First-principles data

## bcc W(110)/Cl (12.3 atoms/nm²)/bcc W(110) interface, bottom-to-top order, close-packed directions parallel
DFT (r2SCAN) results
remark: this method missed its lab check; an idealized interface; a small or negative work is unsure; a lower structure may exist
W_sep at the weakest cut: 0.07 J/m^2

## bcc Mo(110)/F (3.6 atoms/nm²)/bcc Mo(110) interface, bottom-to-top order, close-packed directions parallel
RPBE results
remark: the same calculation in r2SCAN missed its lab check; an idealized interface
W_sep at the weakest cut: 3.27 J/m^2

## fcc Cu Σ17 [001](530) symmetric tilt GB
DFT-PBEsol results
remark: not checked against measurements
work of separation (W_sep): 3.08 J/m^2

## Σ29(520) symmetric tilt grain boundary about the [001] axis in fcc Ir
DFT-PBEsol results
remark: not checked against measurements
work of separation (W_sep): 5.00 J/m^2